| Compound | Symmetry | System | Functional | Remark | Result |
|---|---|---|---|---|---|
| GaB$_{3}$N$_{2}$P$_{2}$ | - | isolated sheet, uniaxial strain of -1% in the sheet plane, transverse to the shortest primitive vector | vdW-DF3-opt2 | doubtful | IP 5.41 eV |
| C$_{5}$FeSe$_{5}$ | C2/c, #15 | - | r²SCAN | doubtful: it includes the strain energy of another functional's geometry | ΔE$_{f}$ 0.96 eV per atom |
| FeS2I | C2/m | +4.5% biaxial strain in the (001) plane, other dimensions held | HSE06 | - | magnetization M 0.00 Bohr magnetons per atom |
| Li$_{2}$MgCl$_{4}$ | Cmmm, #65 | in the Li$_{2}$MgBr$_{4}$ lattice | rSCAN | - | direction-averaged hole mass m$_{h}$ (harmonic mean) 2.897 mₑ |
| LaSc$_{2}$ZnN | P4/mmm, #123 | - | HSE06 | - | computed band gap 0.00 eV |
| RuAl$_{2}$ | I4/mmm, #139 | biaxially strained by -0.75% in the (100) plane | HSE06 | - | volume 13.5 Å^3/atom |
| V$_{2}$Au | C2/m, #12 | biaxially strained by +0.5% in the (100) plane | SevenNet-0 (machine-learned potential) | - | volume 14.9 Å^3/atom |
| BaLaNiSbO$_{6}$ | Cm, #8 | under an applied pressure of 4 GPa | r²SCAN | - | maximum local spin moment 1.679 μB |
| ZrSnS$_{4}$ | P$\bar{4}$m2, #115 | - | PET-OMat-S (machine-learned potential) | without LO-TO splitting | highest optical phonon frequency at Γ 317 cm-1 |
| Ta$_{3}$Mn$_{5}$Co$_{3}$Zn | P3m1, #156 | - | PBEsol | - | ρ 12.02 g cm⁻³; mean nearest-neighbor separation 2.436 Å; a-axis lattice constant 4.694 Å; c-axis lattice parameter 7.674 Å; mean Ta-site bond distance (CN = 16) 2.785 Å |
| ErCuO$_{3}$ | R$\bar{3}$c, #167 | - | WC | not the ground state | average DOS within approximately ±0.2 eV of the Fermi level 3.409 states/eV per atom; spin polarisation near the Fermi level -93.07 %; maximum local spin moment 2.813 μB |
| MgBePbGeAs$_{4}$ | C2, #5 | - | HSE06 | - | mean Ge-site bond distance (CN = 4) 2.465 Å |
| Fe3Co3Pd4 | P3m1 | - | PBEsol | - | magnetization M 1.43 Bohr magnetons per atom |
| Mg$_{2}$Ge$_{3}$ZnO$_{6}$ | Pm, #6 | - | r²SCAN | - | direction-averaged hole mass m$_{h}$ (harmonic mean) 1.308 mₑ |
| Hg$_{2}$Cd$_{6}$S$_{7}$Se | P3m1, #156 | biaxially strained by -1% in the (11$\bar{2}$0) plane | Stillinger-Weber (force field) | - | E(ε) − E(0) 1.972 meV/atom; average in-plane normal stress (+ tensile, − compressive) -1.260 GPa |
| TaMnNiRh | I$\bar{4}$m2, #119 | under uniaxial strain of +1.5% in the [001] direction | HSE06 | doubtful: it relaxed to a cell whose proportions differ from the given one's by over 8% | volume 14.2 Å^3/atom |
| K$_{2}$PdHg$_{2}$Cl$_{8}$ | C2/m, #12 | - | LDA | doubtful: it includes the strain energy of another functional's geometry | ΔE$_{f}$ -1.33 eV per atom |
| TaPtTe$_{5}$ | Cmcm, #63 | - | r2SCAN+D3(BJ) | - | computed band gap 0.00 eV |
| CuAl2S3I | Cm | - | HSE06 | - | computed direct band gap 2.801 eV; direction-averaged hole mass m$_{h}$ (harmonic mean) 1.006 mₑ |
| CoNi$_{7}$ | P$\bar{6}$m2, #187 | - | EAM (force field) | - | C$_{44}$ 56.20 GPa; Poisson's ratio from the Hill-averaged bulk and shear moduli 0.304; longitudinal wave speed c$_{L}$ in a polycrystal 5.400 km/s; transverse sound velocity v$_{t}$ of the polycrystalline aggregate 2.866 km/s; θ$_{D}$ from elastic constants 428.8 K |
| Mo$_{2}$PtCo$_{5}$ | Amm2, #38 | - | r²SCAN | - | volume 12.2 Å^3/atom |
| Nb$_{3}$Si$_{2}$ | P4/mbm, #127 | under an applied pressure of 15 GPa | r²SCAN | - | computed band gap 0.00 eV |
| PtCuGaIn | F-43m | - | HSE06 | - | ΔE$_{f}$ -0.34 eV per atom |
| In$_{2}$Ga$_{3}$Al$_{3}$As$_{8}$ | P3m1, #156 | (10$\bar{1}$0) biaxial strain, ε$_{∥}$ = -2.4%, ε$_{⊥}$ = 0 | PBEsol | - | computed band gap 0.39 eV |